First-principles data

Q: What does DFT-r2SCAN give for Ba<sub>8</sub>In<sub>2</sub>Zn [C2/m, No. 12]?
A: The ΔE<sub>f</sub> is -0.28 eV atom⁻¹.

Task: estimate the DFT-r2SCAN result for Mg3NiCu2 [Cmmm].
Answer: Fermi-level DOS projected onto Ni 3d orbitals (per eV per Ni atom) 0.63 and Fermi-level DOS projected onto Cu 3d orbitals (per eV per Cu atom) 0.061

Q: What does DFT-r2SCAN give for Ir<sub>2</sub>Sc [P6<sub>3</sub>/mmc, No. 194]?
A: The ε<sub>1</sub> at 633 nm is 0.23 and the absorptive part ε<sub>2</sub> of the complex permittivity for 633 nm light is 46.

Q: What does r2SCAN+rVV10 shifted to the HSE06 gap give for CdCl<sub>2</sub>I<sub>2</sub>Rb<sub>2</sub> [I4/mmm, No. 139]?
A: The refractive index n (λ → ∞) is 1.83, the electronic dielectric constant is 3.35, the refractive index at 589 nm is 1.88, the long-wavelength birefringence is 0.082, the birefringence value (Δn) at λ = 589 nm is 0.104 and the Abbe number V<sub>d</sub> is 22.

Task: estimate the r2SCAN+rVV10 result for KCdCl3 [Pnma].
Answer: pressure derivative of the band gap 38.9 meV/GPa, computed band gap volume deformation potential -1.05 eV, computed derivative of the smallest direct gap with respect to ln V -1.45 eV and modulus of hydrostatic compression 26.9 GPa

Q: What does r2SCAN+U give for Cr<sub>3</sub>Fe<sub>2</sub>O<sub>12</sub> [P2<sub>1</sub>/c, No. 14]?
A: The convex hull distance ΔE<sub>hull</sub> is 0.0 meV per atom and the theoretical density is 3.13 g/cc.

Q: What does DFT-HSE06 give for Ag<sub>3</sub>Br<sub>8</sub>MgNa<sub>3</sub> [R-3m, No. 166]?
A: The computed electronic band gap is 3.81 eV.

Q: What does r2SCAN+rVV10 give for Rb2KSnBr5 [Cmc21]?
A: The computed minimum direct band gap with spin-orbit coupling is 2.30 eV.